First-principles data

low-cristobalite SiO$_2$(101) (single-silanol coverage: 4.9 nm⁻²), band of the rock of CH2 bonded to C and Zn (mixed with the motion of the slab's own bonds; one mode per cell) at the reacting site after the step O-SiMe3* + ZnEt2 → O-ZnEt* + SiMe3Et (earlier: SiMe3(NMe2) binds at O-H and loses NMe2 as HNMe2), 1.6 nm² cell; r2SCAN+rVV10 (remark: such values missed their lab check in r2SCAN+rVV10; the product may have lower forms; less sure, as it couples to atoms that were held); band position (harmonic approximation): 658 cm^-1; harmonic wavenumber ν̃ of the deuterated analogue (D instead of H): 503 cm^-1